DFT results

Crystal & Space group & Method & Formation energy [eV/atom] \\
\hline
CaCd$_2$P$_2$ (calcium cadmium phosphide) & P$\bar{3}$m1, trigonal & SevenNet-l3i5 (machine-learned potential) & -0.58 \\